First-principles data

compound  system  functional  remark  result
dried non-crystalline SiO2 featuring exposed, strained Si sites and free OH groups at an areal density of 1.4 nm⁻²  bis(cyclopentadienyl)ruthenium adsorbed, 1.45 nm² cell, gas at 10 Pa  transition-state theory on rev-vdW-DF2//r²SCAN+rVV10  not checked against measurements; one patch of a glass that a learned potential made; the slab has a lower form  log10 of the equilibrium fractional coverage by the intact molecule, ignoring reactions (250 °C) -6.2
bare (110) face of tungsten  bis(cyclopentadienyl)dimethylhafnium adsorbed on a full inhibitor layer of aniline (bound by aniline → C6H6N* + ½ H2; 2.7 per nm²), less one molecule per cell,, 1.48 nm² cell, gas at 10 Pa  transition-state theory on r²SCAN+rVV10  not checked against measurements; with estimated vibrations  log10 of the equilibrium fractional coverage by the intact molecule, ignoring reactions (250 °C) -4.3
bare (111) face of copper  Si(NCO)4 adsorbed, 0.88 nm² cell, gas at 10 Pa  transition-state theory on rev-vdW-DF2//r²SCAN+rVV10  this method missed its lab check on desorption  log10 of the equilibrium fractional coverage by the intact molecule, ignoring reactions (250 °C) -9.0
TiN (100), bare  MoCl5 adsorbed on a full inhibitor layer of p-toluidine (bound by toluidine → C7H8N* + ½ H2; 5.6 per nm²), 1.78 nm² cell, gas at 10 Pa  transition-state theory on rev-vdW-DF2//r²SCAN+rVV10  not checked against measurements; the adsorbed precursor is ionized, so this holds only at about one per cell; with estimated vibrations  log10 of the equilibrium fractional coverage by the intact molecule, ignoring reactions (400 °C) -6.3
amorphous HfO2 with 6.7 OH per nm²  Hf(NO3)4 adsorbed on a full inhibitor layer of butanethiol (bound by BuSH + OH* → C4H9S* + H2O; 3.3 per nm²), less one molecule per cell,, 1.19 nm² cell, gas at 10 Pa  transition-state theory on rev-vdW-DF2//r²SCAN+rVV10  not checked against measurements; one patch of a glass that a learned potential made; with estimated vibrations  log10 of the equilibrium fractional coverage by the intact molecule, ignoring reactions (250 °C) -2.1